DFT results

Task: estimate the r2SCAN result for an In atom (bonded to 6 O; 3.53 Å from the defect) at interstitial H (charge -1; as H on metal; nearest metals Ga at 1.6 Å, Ga at 2.2 Å, In at 2.2 Å, Ga at 2.8 Å and Zn at 3.0 Å) in amorphous phase of InGaZnO4 (270 K/ps quench) (remark: not checked against measurements; a learned potential made the glass; usually not the lowest form at this charge; without the cell's charged background, about 0.2 eV higher per unit of positive charge; with the core hole its sign may differ).
Answer: In 1s binding energy shift without final-state effects, relative to the In average in the defect-free film -0.07 eV and initial-state In 1s core-level shift (CLS) from the same atom's binding energy in the pristine structure -0.06 eV